Calculated properties

titanium trialuminide (Al3Ti) [No. 139], unsupported (001) film with a thickness of 3.21 nm, made, D0₂₂ structure, 15 atomic layers, Al-terminated on both faces
functional: r2SCAN
remark: not checked against measurements
energy per atom relative to the bulk crystal at 0 K (excess atoms referenced to Al metal): 0.081 eV/atom
surface energy per nominal area at 0 K (excess atoms referenced to Al metal): 1.34 J/m²

germanium-I, silicon–bismuth complex (Si_Ge–Bi_Ge), at the measured lattice, charge +1, C3v symmetry, local vibrational mode: the highest of 2, 2-fold degenerate
functional: r2SCAN
kinetic energy distribution (KED) fraction for the Si atom in the defect: 0.80
kinetic energy fraction of the mode localised on the largest contributor of the 3 Ge neighbours at 2.39 Å from the defect Si: 0.07
2nd largest fractional contribution to the mode kinetic energy among the 3 Ge neighbours 2.39 Å away from the Si of the defect: 0.07
kinetic energy fraction of the mode localised on the 3rd largest contributor of the 3 Ge neighbours at 2.39 Å from the defect Si: 0.07

reaction SiH3N(CH3)2* → N(CH3)2* + SiH3* on Si-terminated Mo3Si(110) whose surface already holds 3.0 CO per nm², 1.35 nm² surface supercell
functional: r²SCAN+rVV10//rev-vdW-DF2
remark: the same calculation in rev-vdW-DF2 missed its lab check on clean surfaces' barriers
barrier height from the adsorbed reactant to the transition state: 1.71 eV
apparent activation barrier, referenced to the gas-phase reactant: -0.78 eV
transition-state destabilisation relative to the clean surface, both energies referenced to the gas (positive = less stable): 0.03 eV

amorphous SiO2 bearing 4.1 silicon-bound CH3 groups per square nanometer, C atom (in a molecule with no bond to the surface; bonded to H and 2 C; one of 4 alike) of intact adsorbed benzotriazole, adsorption density 0.69 nm⁻²
functional: HSE06 ΔSCF on r²SCAN+rVV10 geometries
remark: not checked against measurements; one small patch, and a learned potential made the glass
core-level C 1s binding-energy shift (relative to C bonded to H and 2 C in gaseous benzotriazole, a mean over 4 such atoms): -1.31 eV

ordered Hf0.5Zr0.5O2 [No. 7], hydrogen–titanium complex (H_i–Ti_Hf), polar orthorhombic phase, Hf and Zr in alternate (001) planes, charge -2, spin 1/2, about C1 symmetry, nucleus: O with 1 Ti at 2.05 Å, 2 Zr at 2.06 to 2.09 Å and 1 H at 2.32 Å, 2.05 Å from the atom with the most spin
functional: HSE06
local p-channel spin population (PAW-sphere projection): -0.008 electrons

4H-silicon carbide, phosphorus–beryllium complex (P_C–Be_Si), ground-state configuration in each charge state
functional: DD-r²SCAN
remark: not checked against measurements
relaxation volume ΔV_rel of the 0 charge state: 8.0 Å3
dE_f/dε for biaxial strain in the (001) plane, tension positive, q = 0: -175 meV/%
strain derivative of the defect formation energy for uniaxial stress along [100] (tensile strain positive), charge state 0, minimum over defect orientations: -125 meV/%
maximum ∂E_form/∂ε over orientations, uniaxial tension along [100] with lateral relaxation, charge state 0: -42 meV/%

HfO2 [Pca21], Si on Hf's site next to a vacancy of O, charge +1, spin 1/2, on the O site with 4 Hf at a mean 2.18 Å, about C1 symmetry, nucleus: Hf with 6 O at 2.03 to 2.23 Å, 3.48 Å from the atom with the most spin
functional: PBEsol on HSE06 geometries
remark: hardly checked against measurements for such a metal; the electron may be partly the host's own; the orbital term is left out, and may be large; the isotropic part lacks core polarization
isotropic hyperfine coupling constant of ¹⁷⁷Hf: 108 MHz
¹⁷⁷Hf anisotropic hyperfine parameter b (A∥ = a + 2b): 11.3 MHz

bare Rh(111) surface, Cl atom (in Cl2OW; bonded to W, and to Rh of the surface) of reacted WOCl4 (split into Cl2OW (on Rh) and 2 × Cl (on Rh)), adsorption density 1.01 nm⁻²
functional: r²SCAN on r²SCAN+rVV10 geometries
remark: other products may be lower
Cl Bader charge (ground state): -0.47 e
final-state partial charge on Cl from Bader analysis, including the charge of the core hole: -0.01 e
Bader electrons gained by the adsorbate upon core-hole creation (overestimates the charge transfer): 0.74

free-standing (101) slab of tetragonal (P42/nmc) ZrO2 with 6 cation layers, indexed on a 3.6 × 3.6 × 5.2 Å cell, bare, doped with 1 N for O and 1 F for O per 45 Å² cell, dopants in the second cation layer
functional: PBEsol on r²SCAN+rVV10 geometries
remark: not checked against measurements
E_sol(N), HF and NH3 consumed, H2O released: 1.583 eV per N
change in vacuum-level offset upon doping (face nearer the dopants minus far face): -0.53 eV

C-type yttrium oxide, hydrogen–germanium complex (H_i–Ge_Y), charge +2, C1 symmetry, local vibrational mode: the highest of 3 found about its light atoms, mainly a stretch of O-H
functional: r2SCAN
remark: rough, as the stretch pulls hard on its neighbours
harmonic frequency ω: 3306 cm⁻¹
wavenumber ν̃ in the harmonic approximation for ²H on the defect's H site: 2406 cm⁻¹
harmonic vibrational frequency with ¹⁸O substituted for ¹⁶O at an O site 0.99 Å from the defect H atom: 3295 cm⁻¹

alpha-quartz GeO2 [P3121], Pt migration by the interstitial mechanism, path: the lowest for long-range travel along one line, charge +2
functional: HSE06
remark: a rival form or path lies close; not checked against measurements
migration volume (positive if pressure raises the barrier): 12.4 Å3
rate of change of the diffusion barrier with equibiaxial tensile strain in the (001) plane: -51 meV/%
(∂Em/∂ε)_min over orientations, uniaxial stress along [100], tension positive: -29 meV/%
maximum strain derivative of the migration barrier over orientations, uniaxial stress along [100] (tensile strain positive): 0 meV/%

silicon-I, interstitial vanadium atom neighboring a substitutional gold impurity, charge +1, spin 1/2, about C2v symmetry, nucleus: Si with 4 Si at 2.36 to 2.37 Å, 4.73 Å from the atom with the most spin, mean of 2 alike
functional: r²SCAN on HSE06 geometries
remark: the ground state is unsure; may be spin-contaminated
net unpaired spin inside the atomic Voronoi polyhedron: -0.034 electrons

decomposition of adsorbed AlI to Al and I adatoms over aluminum-terminated Ni2Al3(10-11)
functional: harmonic transition-state theory on RPBE//rev-vdW-DF2
log10(kf/s⁻¹) at 200 °C: 7.4
log10(kf/s⁻¹) at 300 °C: 8.3
log10(kf/s⁻¹) at 400 °C: 8.9
log10 of the backward rate constant in site⁻¹ s⁻¹ at 300 °C and unit coverages: 6.2
log10 γ at 300 °C, γ = reaction probability per gas-surface collision: 0.0

Ru(CH3)(CO)2* → Ru(CO)2* + CH3* on Ru(0001)
functional: harmonic transition-state theory on rev-vdW-DF2
remark: this method missed its lab check on barriers; a ligand is bound by another atom than usual
log10(kf/s⁻¹) at 200 °C: 8.8
log10(kf/s⁻¹) at 300 °C: 9.3
log10(kf/s⁻¹) at 400 °C: 9.6
log10 of the backward rate constant in site⁻¹ s⁻¹ at 300 °C and unit coverages: 6.3

H_i near the interface between amorphous Al2O3 and β-Ga2O3(-201), 0.2 Å into the β-Ga2O3 from interface 1, bonded to 1 O at charge +1, bonded to 3 Al at charge -1
functional: r2SCAN
remark: one site in one model; one charge is only metastable; its depth differs with its charge; the same calculation in HSE06 missed its lab check
ε(+1/0) above the β-Ga2O3 valence band maximum: 5.12 eV
ε(+1/-1) above the β-Ga2O3 valence band maximum: 3.56 eV

gold (Au) [No. 225], calcium impurity atoms dissolved
functional: RPBE on r²SCAN geometries
remark: the same calculation in r2SCAN missed its lab check on differences between solutes
equilibrium activation enthalpy of vacancy-assisted diffusion, with its most stable site as the zero of energy: 0.59 eV

H transfer from adsorbed CH3N(CH3)CH2C(CH3)O to the Ni/Si-terminated NiSi(010) surface (unit cell with b < a < c) to give CH3N(CH3)CH2C(CH2)O* and H*
functional: harmonic transition-state theory on optB88-vdW//rev-vdW-DF2
remark: the same calculation in rev-vdW-DF2 missed its lab check on barriers
log10(kf/s⁻¹) at 200 °C: -0.1
log10(kf/s⁻¹) at 300 °C: 2.2
log10(kf/s⁻¹) at 400 °C: 3.8
log10 of the backward rate constant in site⁻¹ s⁻¹ at 300 °C and unit coverages: 5.9
log10 γ at 300 °C, γ = reaction probability per gas-surface collision: 0.0

platinum dialuminide (PtAl2) [No. 225], unsupported (110) film with a thickness of 1.88 nm, made, conduction along [001] at 300 K, 9 atomic planes thick
functional: RPBE on rescaled r²SCAN geometries
remark: not checked against measurements
conductance per unit width in the ballistic limit (Fermi energy shifted by -0.2 eV): 18.5 G₀/nm
conductance per unit width in the ballistic limit (Fermi energy shifted by -0.1 eV): 17.9 G₀/nm
conductance per unit width in the ballistic limit (Fermi energy shifted by +0.1 eV): 16.8 G₀/nm
conductance per unit width in the ballistic limit (Fermi energy shifted by +0.2 eV): 16.7 G₀/nm

amorphous Ga2O3, O atom (bonded to 3 Ga; 3.65 Å from the defect) at an O vacancy (charge 0; the missing O was bonded to 3 Ga; nearest metals Ga at 1.7 Å, Ga at 1.7 Å, Ga at 2.1 Å, Ga at 3.1 Å and Ga at 3.2 Å)
functional: LAK on r²SCAN geometries
remark: such values missed their lab check; a learned potential made the glass
C_Q (e²qQ/h) of ¹⁷O: 4.52 MHz

CuCl(110), ligand transfer Cl* + Zn(CH3)2 → CH3* + ZnCl(CH3), which hands CH3 to a top Cu atom (originally bonded to 3 Cl), 1.60 nm² cell
functional: r²SCAN+rVV10
remark: not checked against measurements; the whole slab distorted, so it may not be the real surface
ΔE_ads before reaction (negative if bound): -0.89 eV
reaction energy from the separated reactants to the adsorbed products, before desorption: -0.53 eV
overall reaction energy for the lowest-energy surface structure found, separated reactants to separated products: 0.06 eV

InGaZnO4 [P2/m], N on O's site next to N on O's site, Ga and Zn ordered in rows, charge -1, spin 1/2, on the O site with 2 Ga and 2 Zn at a mean 2.03 Å and the O site with 2 Ga and 2 Zn at a mean 2.03 Å, about C1 symmetry
functional: r²SCAN on HSE06 geometries
N↑ − N↓ summed over all Ga atoms: -0.02 electrons
N↑ − N↓ summed over all In atoms: 0.00 electrons
N↑ − N↓ summed over all N atoms: 0.82 electrons
N↑ − N↓ summed over all O atoms: 0.17 electrons
N↑ − N↓ summed over all Zn atoms: 0.03 electrons

gas-phase dissociation VCpF → VCp + F
functional: PBE0-D3(BJ)//ωB97X-D3(BJ)
remark: not checked against measurements
bond dissociation energy at 0 K: 6.51 eV

bare Ta(110) surface, C atom (in C2H5Ga; bonded to 3 H and C) of reacted GaEt3 (split into C2H5Ga (on Ta), C2H5 (on Ta), C2H4 (on Ta) and H (on Ta)), adsorption density 0.81 nm⁻²
functional: PBEsol ΔSCF on r²SCAN+rVV10 geometries
remark: not checked against measurements; other products may be lower; the hole is probably overscreened in this small cell; a charge-transfer final state, so the main line may lie higher
C 1s CLS (reference: C bonded to 3 H and C in gas-phase Et3Ga, work function φ of the adsorbate-free surface added): -0.57 eV

pristine (10-10) face of GaN, ordered monolayer of the carboxylic acid C8H8O2 (R-COOH → RCOO* + H*, R = benzyl, H* on a surface anion), 2-molecule cell, 4.06 molecules/nm²
functional: rev-vdW-DF2
remark: this kind of calculation missed its lab check; such tilts were far too large
average tilt of the tails away from the perpendicular to the surface: 51 °

Ruddlesden-Popper phase Sr4Hf3O10, (001)-oriented film under 0% biaxial strain, space group P21/c, axes of the ideal Ruddlesden-Popper cell with a ≤ b, single domain, 0 K, constant strain
functional: PBEsol
remark: not checked against measurements; the Ruddlesden-Popper cell can't hold tilts that may lower it
average total (electronic + ionic) dielectric constant: 26.3
static dielectric constant εs normal to the film plane: 20.2
static k-value in the a direction: 29.4
b-axis static k value: 29.4
static dielectric constant along c: 20.2

rutile titanium dioxide, iridium incorporated on the titanium sublattice (Ir_Ti), net magnetization 0 μB (q = -1), 1 μB (q = -2)
functional: HSE06
remark: depends on the cell's size; the host also self-traps holes; such energies were too low in their lab check
photon energy of vertical emission on hole capture at charge -2, if radiative: 2.19 eV

gaseous Ni(CH3N(CH3)NH)Cl
functional: ωB97M-V//ωB97X-D3(BJ)
remark: a ground state's spin is unsure
ΔEST (singlet minus triplet): 2.1 kJ/mol

Lu-doped polar orthorhombic HfO2 (Pca2₁) with Lu on 6.25% of cation sites and charge-compensating vacancies on 1.56% of O sites, (001) film with εxx = εyy = 0% in the film plane, one Hf30Lu2O63 SQS supercell, homogeneous reversal via space group Pbcm, O atoms traversing the cation planes
functional: r2SCAN
remark: the same calculation in r2SCAN+rVV10 missed its lab check; real films switch at far lower fields
intrinsic coercive field from max. dE/dP along the path, forward switching: 19.7 MV/cm
Ec,int from the path's maximum slope, backward direction: 19.6 MV/cm

amorphous Si28B6P4O75 (BPSG, 3 B : 2 P : 14 Si), reaction P=O + H2 → P(H)-OH of one molecule with one P=O bond, at one 1.45 Å P=O bond picked for a low product, with the attacked P bonded to 4 O, and the double-bonded O to 1 P
functional: r²SCAN on r²SCAN+rVV10 geometries
remark: the same calculation in r2SCAN+rVV10 missed its lab check on reaction energies; the glass is a bond-switching model
energy of reaction from the separated gas molecule and glass, negative when energetically favored: 0.40 eV

pristine (110) face of RuAl, ordered monolayer of the alkyne C14H26 (R-C≡CH → RCC* + ½ H2, R = dodecyl), 2-molecule cell, 3.19 molecules/nm²
functional: rev-vdW-DF2
remark: this kind of calculation missed its lab check; r2SCAN+rVV10's magnetism here may be an artefact; such changes were mostly too negative
overlayer-induced change in work function ΔW: -1.06 eV

N out-diffusion at the stepped Ir(211) surface, 9.6 nitrogen adatoms per square nanometer (7 per cell), all left on the surface but the most weakly bound, which reaches its best buried site no deeper than 2.15 Å from its best site 2.15 to 4.3 Å down
functional: rev-vdW-DF2 + harmonic transition-state theory
remark: not checked against measurements
decadic logarithm of the 200 °C rate coefficient in s⁻¹: -2.0
decadic logarithm of the 300 °C rate coefficient in s⁻¹: 0.7
decadic logarithm of the 400 °C rate coefficient in s⁻¹: 2.5

Ga-Zn-O in the amorphous phase (Ga:Zn at. ratio 1:1), O atom (bonded to 2 Ga and 2 Zn; to 1 Ga and 2 Zn without the defect; 3.35 Å from the defect) at interstitial H (charge +1; as a hydroxyl; nearest metals Ga at 2.4 Å, Zn at 2.4 Å, Ga at 2.7 Å, Ga at 2.7 Å and Zn at 2.9 Å)
functional: LAK on r²SCAN geometries
remark: such values missed their lab check; a learned potential made the glass; includes a lasting rearrangement of the glass
C_Q (e²qQ/h) of ¹⁷O: -3.19 MHz